Simulation summary

Calculations on hexagonal intermetallic RuBe₂ (P6₃/mmc) with r²SCAN (remark: the magnetic order is undecided) yield a net spin moment of 0.11 Bohr magnetons per atom.
Calculations on orthorhombic MgHg₂Se₂S (Cmc2₁) with HSE06 yield a formation energy from the elements of -0.69 eV per atom.
Calculations on rhombohedral Mg₅Ta₃N₈ (magnesium tantalum nitride) (R3̄m) (wavelength: 633, thickness: 10) with r²SCAN yield a ΔR between polarizations at 633 nm of 1 points.
With r2SCAN+rVV10, we obtain for cubic TiTc₂Sb (titanium technetium antimonide) (Fm3̄m) a width of the spectral range with hyperbolic behavior of 0.00 eV, a chroma C* of 5, a L* value of 79, a red–green coordinate a* of 1, a CIE b* of -5 and a minimum plasma energy over polarizations of 4.29 eV.
Calculations on YCBr (C2/m) with rev-vdW-DF2 yield a volume per atom of 21.4 A^3/atom.
Calculations on orthorhombic CdSnSbP (I2₁2₁2₁) with r²SCAN yield a rigidity modulus of 24 GPa and a Young's modulus of 62 GPa.
Calculations on triclinic Na₂HfSi₂O₇ (P1̄) with r²SCAN yield an a-axis lattice thermal conductivity at 300 K (r2SCAN, phonon BTE) of 2.16 W/(m K), a lattice thermal conductivity along the b axis at 300 K (BTE, r2SCAN) of 2.01 W/(m K), a c-axis lattice thermal conductivity at 300 K from the Boltzmann transport equation with r2SCAN of 1.93 W/(m K), a Λ_50 at 300 K (phonon BTE, r2SCAN) of 12.3 nm, an average lattice thermal conductivity κ_L at 300 K without isotope scattering (Boltzmann transport equation, r2SCAN) of 2.05 W/(m K) and a four-phonon contribution to the total scattering rate of heat-carrying phonons at 300 K (BTE, r2SCAN) of 16.7 %.
Calculations on wurtzite ZnTe (P63mc) with r2SCAN+rVV10 yield a largest squared coupling factor of the longitudinal thickness mode of 0.1 %, a maximum longitudinal piezoelectric coefficient d_33 of 1.0 pC/N, a maximum longitudinal piezoelectric stress coefficient of 0.10 C/m2, a largest thin-film transverse piezoelectric coefficient e31,f of 0.02 C/m2, a highest longitudinal piezoelectric g constant of 11.4 mV m/N and a maximum piezoelectric energy-harvesting FOM (e31,f)²/(ε_0ε_r) of 0.0 GPa.
Calculations on cubic intermetallic Ni₆ZnSn (Fm3̄m) with r2SCAN, for the best-conducting or the mean polarisation (remark: above a zero of ε1 at 0.45 eV that is too damped to count) yield an E_pl of the lowest plasmon mode (best-conducting or average polarization) of 16.46 eV.
With MPB, on r2SCAN with the gap of HSE06, we obtain for orthorhombic Ca₂HfO₄ (calcium hafnium oxide) (Pbam) a short-wavelength limit of anomalous group-velocity dispersion in a waveguide of 576 nm.
With r2SCAN+rVV10, with independent particles, we obtain for rhombohedral HgGaSbTe (R3m) a thin-film extinction coefficient (k) at λ = 365 nm of 2.15 and an index of refraction of the film at 365 nm of 3.58.
Calculations on a (001)-oriented surface of tetragonal aluminium sulfide with r²SCAN yield a specific surface energy of 0.29 J/m².
Calculations on orthorhombic Mg₆Ge₂Si (Immm) with HSE06 yield a calculated bandgap energy of 0.52 eV.
With r²SCAN, we obtain for the (010) surface of InV2O5 (Cmcm) a workfunction of 4.66 eV.
With HSE06, we obtain for monoclinic BiSbTe₃ (P2/m) a calculated bandgap energy of 0.63 eV.
With HSE06, on the structure from r2SCANh, of the electrons alone, at long wavelengths, we obtain for triclinic LuMoO₄ (lutetium molybdenum oxide) (P1̄) a refractive index from the HSE06 hybrid functional of 2.212 and a HSE06-calculated refractive-index anisotropy Δn of 0.452.